Simulation summary

According to HSE06 ΔSCF on r2SCAN geometries, a Ga atom (neighbours O at 1.84, 1.90 and 1.94 Å; H at 1.56 Å; nearest metal Ga at 2.98 Å; 1.56 Å from the defect) at an O vacancy holding one H (charge +1; as H on metal; the missing O was bonded to 3 Ga; nearest metals Ga at 1.6 Å, Ga at 2.7 Å, Ga at 3.2 Å, Ga at 3.4 Å and Zn at 3.4 Å) in a-Ga-Zn-O (cation ratio Ga:Zn = 2:1) (remark: not checked against measurements; a learned potential made the glass; without the cell's charged background, about 0.2 eV higher per unit of positive charge) has a Ga 2p BE shift vs. mean Ga BE of the defect-free film of -0.10 eV. According to LAK ΔSCF on r2SCAN geometries, a metal with a share of the trapped electrons at an O vacancy (charge 0) in amorphous oxide with a metal composition of In:Ga:Zn = 4:1:1 (remark: not checked against measurements; a learned potential made the glass; some sites aren't minima in HSE06) has a Ga 2p BE shift vs. the defect-free film's Ga mean (average of 8 Ga sites) of -0.44 eV, a Ga 2p CLS (min. of 8 Ga sites, site BE minus average Ga BE in the defect-free film) of -0.91 eV, a Ga 2p core-level binding energy shift relative to the Ga average in the defect-free film (maximum over 8 sites where the atom is Ga) of -0.15 eV and a 1-standard-deviation spread of the Ga 2p XPS chemical shift over the 8 sites at which that atom is gallium of 0.24 eV. According to HSE06 ΔSCF on r2SCAN geometries, a Ga atom (neighbours O at 1.81, 1.82 and 1.88 Å; H at 1.66 Å; nearest metal Zn at 2.93 Å; 1.66 Å from the defect) at an O vacancy holding two H (charge +2; as one H on metal and a hydroxyl; the missing O was bonded to 2 Ga and 1 Zn; nearest metals Zn at 1.7 Å, Ga at 1.8 Å, Ga at 3.0 Å, Ga at 3.1 Å and Ga at 3.6 Å) in amorphous Ga-Zn oxide (Ga:Zn = 1:1) (remark: not checked against measurements; a learned potential made the glass; includes a lasting rearrangement of the glass; without the cell's charged background, about 0.2 eV higher per unit of positive charge) has a Ga 2p BE shift vs. mean Ga BE of the defect-free film of 0.48 eV. According to r2SCAN ΔSCF, a Ga atom (with a share of the trapped electrons; neighbours O at 1.86, 1.88 and 1.96 Å; nearest metal In at 2.78 Å; 1.81 Å from the defect) at an O vacancy (charge 0; the missing O was bonded to 2 In and 1 Ga; nearest metals In at 1.7 Å, Ga at 1.8 Å, In at 2.6 Å, Zn at 3.7 Å and Ga at 3.8 Å) in amorphous oxide with a metal composition of In:Ga:Zn = 10:1:1 (remark: not checked against measurements; a learned potential made the glass) has a Ga 2p BE shift vs. mean Ga BE of the defect-free film of 0.14 eV. According to r2SCAN ΔSCF, the nearest metal to an H on metal at an O vacancy holding one H (charge +1) in amorphous In-Ga-Zn oxide (In:Ga:Zn = 1:4:1) (remark: not checked against measurements; a learned potential made the glass; without the cell's charged background, about 0.2 eV higher per unit of positive charge) has a Ga 2p BE shift vs. the defect-free film's Ga mean (average of 21 Ga sites) of 0.14 eV, a Ga 2p CLS (min. of 21 Ga sites, site BE minus average Ga BE in the defect-free film) of -0.48 eV, a Ga 2p core-level binding energy shift relative to the Ga average in the defect-free film (maximum over 21 sites where the atom is Ga) of 0.66 eV, a mean Ga 2p binding-energy shift of the 14 sites coordinated by 3 O and 1 H, referenced to the mean for Ga in the defect-free film of 0.23 eV and a mean Ga 2p binding-energy shift of the 7 sites coordinated by 4 O and 1 H, referenced to the mean for Ga in the defect-free film of -0.04 eV. According to r2SCAN ΔSCF, a Ga atom (neighbours O at 1.90, 1.94, 1.95, 2.17 and 2.33 Å; H at 1.58 Å; nearest metal Ga at 2.96 Å; 1.58 Å from the defect) at an O vacancy holding one H (charge -1; as H on metal; the missing O was bonded to 4 Ga; nearest metals Ga at 1.4 Å, Ga at 1.8 Å, Ga at 2.3 Å, Ga at 2.5 Å and Ga at 3.3 Å) in a-In-Ga-O (cation ratio In:Ga = 1:5) (remark: not checked against measurements; a learned potential made the glass; it may ionize in a larger cell; metals trap two of the electrons, and in HSE06 such forms are almost never as stable as charge +1; without the cell's charged background, about 0.2 eV higher per unit of positive charge) has a Ga 2p BE shift vs. mean Ga BE of the defect-free film of -0.93 eV. At the HSE06 ΔSCF on r2SCAN geometries level, a metal with a share of the trapped electrons at an O vacancy holding one H (charge -1; with two electrons trapped on metals) in amorphous oxide with a metal composition of In:Ga:Zn = 1:2:1 (remark: not checked against measurements; a learned potential made the glass; without the cell's charged background, about 0.2 eV higher per unit of positive charge; some sites may ionize in a larger cell; some sites aren't minima in HSE06; some sites include a lasting rearrangement of the glass; most sites are probably less stable than at charge +1) shows a Ga 2p BE shift vs. the defect-free film's Ga mean (average of 21 Ga sites) of -0.69 eV, a Ga 2p CLS (min. of 21 Ga sites, site BE minus average Ga BE in the defect-free film) of -1.12 eV, a Ga 2p core-level binding energy shift relative to the Ga average in the defect-free film (maximum over 21 sites where the atom is Ga) of -0.35 eV, an In 3d BE shift vs. the defect-free film's In mean (average of 22 In sites) of -0.56 eV, an In 3d CLS (min. of 22 In sites, site BE minus average In BE in the defect-free film) of -0.98 eV and an In 3d core-level binding energy shift relative to the In average in the defect-free film (maximum over 22 sites where the atom is In) of 0.14 eV. At the LAK ΔSCF on r2SCAN geometries level, a Ga atom (with a share of the trapped electrons; neighbours O at 1.89, 1.93 and 1.96 Å; nearest metal In at 2.77 Å; 1.69 Å from the defect) at an O vacancy with one H 3.2 Å away (charge -1; as H on metal; the missing O was bonded to 3 In and 1 Ga; the metals nearest to the vacant site are Ga at 1.7 Å, In at 1.8 Å, In at 2.5 Å, Ga at 3.6 Å and Ga at 3.7 Å) in a-In-Ga-O (cation ratio In:Ga = 1:1) (remark: not checked against measurements; a learned potential made the glass; metals trap two of the electrons, and in HSE06 such forms are almost never as stable as charge +1; without the cell's charged background, about 0.2 eV higher per unit of positive charge) shows a Ga 2p BE shift vs. mean Ga BE of the defect-free film of -0.48 eV.